KAu2PSe4 in I222 | TASK | median of the optical transition energies: 5.858 eV
Mg₄S₃Te in P-4m2 | DFT (PBEsol) | median of the optical transition energies: 5.994 eV